Calculated properties

Task: estimate the PET-OMat-S (machine-learned potential) result for the (110) Al2Pd surface (space group Fm-3m, no. 225) (14.6 Å film).
Answer: surface energy 1.13 J/m2

Task: estimate the DFT-LDA result for the (010) AlSr2GeP surface (space group P21/m, no. 11) (12.7 Å film) (remark: doubtful: it includes the strain energy of another functional's geometry).
Answer: surface energy 1.00 J/m2

Task: estimate the HSE12s result for the (001) surface of NiCu3 (space group Pmmn) (12.9 Å film) (remark: doubtful: it includes the strain energy of another functional's geometry).
Answer: surface energy 1.35 J/m2

Task: estimate the PET-OMat-S (machine-learned potential) result for the (010) Pb6Se5Te surface (space group C2/m, no. 12) (6.5 Å film).
Answer: surface energy 0.50 J/m2